crystal; system; functional; remark; result
elementary step H2O* ⟶ OH* + H* on a Ru(0001) surface precovered with 2,4-dimethylpentadienyl (C7H11) at 1.3 nm⁻²; 1.59 nm² cell, dmpd: 2,4-dimethylpentadienyl; RPBE//rev-vdW-DF2; any barrier to entering the layer is left out; apparent activation barrier, referenced to the gas-phase reactant 0.66 eV
dissociation CH3OH* → CH2OH* + H* on the Mo(110) surface precovered with 1.1 toluene molecules per nm²; 1.75 nm² surface supercell; RPBE//rev-vdW-DF2; any barrier to entering the layer is left out; apparent activation barrier, referenced to the gas-phase reactant 0.80 eV
reaction Ir(EtCp)(cod)* → Ir(cyclo[C(CHCH3)CHCHCHCH])(cod)* + H* on Ir(211) precovered with 7.7 NH per nm²; 1.82 nm² cell, cod: 1,5-cyclooctadiene; rev-vdW-DF2; this method missed its lab check on clean surfaces' barriers; apparent activation barrier, referenced to the gas-phase reactant 0.42 eV
the reaction Al(C2H5)3* → Al(C2H5)2* + C2H5* on Al-terminated γ-TiAl(110) precovered with 7.3 Br per nm²; 1.37 nm² cell; r²SCAN+rVV10//rev-vdW-DF2; "the same calculation in rev-vdW-DF2 missed its lab check on clean surfaces' barriers; the layer has a lower arrangement that the search missed; the saddle has no imaginary mode on a rigid slab; the surface itself rearranges; may include a further rebuilding of the surface; any barrier to entering the layer is left out; the saddle is mainly another motion than the bond's breaking; the slab's lower magnetic state isn't used"; apparent activation barrier, referenced to the gas-phase reactant -0.87 eV
the reaction CH3CH(CH3)OH* → CH3CH(CH3)O* + H* on Rh(111) precovered with 1.9 acac per nm²; 1.57 nm² cell, acac: acetylacetonate; optB88-vdW//rev-vdW-DF2; "the same calculation in rev-vdW-DF2 missed its lab check on clean surfaces' barriers; the barrier may be too high, as the path starts above the reactants' lowest state; any barrier to entering the layer is left out"; apparent activation barrier, referenced to the gas-phase reactant -0.08 eV
reaction Al(N(CH3)2)3* → Al(N(CH3)2)2* + N(CH3)2* on Al-terminated RuAl(100) precovered with 1.9 PF3 per nm²; 1.61 nm² surface supercell; rev-vdW-DF2; "this method missed its lab check on clean surfaces' barriers; only an estimate, as no saddle converged; a reactant or product has no intact minimum"; "apparent activation barrier, referenced to the gas-phase reactant -1.97 eV; change in apparent activation energy relative to the clean surface, both measured from the gas phase 0.20 eV"
the reaction Ni(EtCp)2* → Ni(EtCp)* + (EtCp)* on Ni/Si-terminated NiSi(111) precovered with 2.6 H per nm²; 1.54 nm² cell; optB88-vdW//rev-vdW-DF2; "the same calculation in rev-vdW-DF2 missed its lab check on clean surfaces' barriers; any barrier to entering the layer is left out; DFT didn't follow the whole path"; apparent activation barrier, referenced to the gas-phase reactant -0.52 eV
SiHCl3* → SiCl3* + H* on O-precovered, Si-terminated Mo3Si(110) (16.3 O/nm²); 1.35 nm² surface supercell; rev-vdW-DF2; "this method missed its lab check on clean surfaces' barriers; the surface itself rearranges; counts from the reactant's rearranged layer; the top may be too high, as its layer is in a higher form than the reactant's; the search may have missed a lower arrangement of the layer; may include a further rebuilding of the surface; only an estimate, as no saddle converged"; apparent activation barrier, referenced to the gas-phase reactant 0.81 eV